Computed values

crystal & symmetry & functional & remark & energy of formation [eV/atom] \\
\hline
Li3Nb3FeOs2Sn3 & Imm2, No. 44 & mBEEF & - & -0.35 \\
Cs2RbKCl2F2 & P2/m, No. 10 & r²SCAN & - & -2.44 \\
Sb4Se4ICl3 & Cm, No. 8 & MACE-MPA-0+D3(BJ) (machine-learned potential) & - & -0.57 \\
Hf4Ge4Se3S & I4mm, No. 107 & PET-OMat-S (machine-learned potential) & - & -0.95 \\
Ru3IrNi2 & P3m1, No. 156 & vdW-DF & - & 0.04 \\
Ru6ZnGaSn4 & P6/mmm, No. 191 & MACE-MPA-0 (machine-learned potential) & - & 0.11 \\
Mn3ZnO4 & P-43m, No. 215 & PBEsol & not the ground state & -1.21 \\
CsRbTlInO4 & P2/m, No. 10 & LDA & doubtful: it includes the strain energy of another functional's geometry & -1.56 \\
Be2AsP7 & P1 & PET-OMAD-S (machine-learned potential) & - & -0.11 \\
TaTiN & P4/nmm, No. 129 & r2SCAN-L & - & -0.86 \\
yttrium selenide fluoride & P4/nmm, No. 129 & r2SCAN+D3(BJ) & - & -3.25 \\
MgCdHg3Se5 & R3m & r2SCAN+rVV10 & doubtful: it includes the strain energy of another functional's geometry & -0.55 \\
HfAuNiCu & Pmmm, No. 47 & PBEsol & - & -0.18 \\
CaHgO2 & P63/mmc, No. 194 & PBEsol & - & -1.81 \\
Sr2RuTlO6 & Fm-3m, No. 225 & SCAN+rVV10 & not the ground state & -1.94 \\
ZrTa2Mo & P4/mmm, No. 123 & HSE06 & - & -0.02 \\
Mg2HgO3 & I4/mmm & HSE06 & doubtful: it includes the strain energy of another functional's geometry & -1.73 \\
Cs5AuSOSe & P4mm, No. 99 & r2SCAN+D4 & - & -1.12 \\
MnCo2Ni2 & C2/m, No. 12 & LDA & doubtful: it includes the strain energy of another functional's geometry & 0.07 \\
Ti4AuGaC2 & P-6m2, No. 187 & HSE06 & - & -0.82 \\
Ti4IrAg & P4/mmm, No. 123 & PBEsol & - & -0.38 \\
Ru2Al3 & I4/mmm, No. 139 & HSE06 & - & -0.90 \\
KRhTe2 & P-3m1, No. 164 & PBEsol & - & -0.62 \\
Pd5In & P4/mmm, No. 123 & PBEsol & - & -0.21 \\